First-principles data

compound	space group	system	functional	result
AgCu2Al4	I4/mmm	on the lattice of RhCu2Al4	r2SCAN	near-Fermi-level density of states (DOS, window half-width ≈ 0.2 eV) 0.247 states/eV per atom
Ga₃NPAs	No. 156	P = 15 GPa	vdW-DF-cx	near-Fermi-level density of states (DOS, window half-width ≈ 0.2 eV) 0.079 states/eV per atom
BiAg₃S₄	No. 12	keeping the Ag₃BiSe₄ lattice	r2SCAN	near-Fermi-level density of states (DOS, window half-width ≈ 0.2 eV) 0.368 states/eV per atom
ordered PtCd₀.₅Zn₀.₅	No. 47	keeping the Pt₂AgZn lattice	PBEsol	near-Fermi-level density of states (DOS, window half-width ≈ 0.2 eV) 0.250 states/eV per atom; ⟨vF⟩ 9.903 10⁵ m/s; polarization-averaged intraband plasma energy 7.255 eV; bulk resistivity × MFP, directional mean 10.62 10⁻¹⁶ Ω m²
HgCsSb	No. 160	-	r2SCAN	near-Fermi-level density of states (DOS, window half-width ≈ 0.2 eV) 0.064 states/eV per atom
SnCoMn₂	No. 216	-	PBEsol+SOC	near-Fermi-level density of states (DOS, window half-width ≈ 0.2 eV) 1.325 states/eV per atom; maximum spin magnetic moment on a single atom 3.246 Bohr magnetons; largest magnitude of the atomic orbital moment μL 0.070 Bohr magnetons
CuNbHf	No. 129	-	mBEEF	near-Fermi-level density of states (DOS, window half-width ≈ 0.2 eV) 0.789 states/eV per atom
W₃TiTa	No. 107	-	rev-vdW-DF2	near-Fermi-level density of states (DOS, window half-width ≈ 0.2 eV) 0.903 states/eV per atom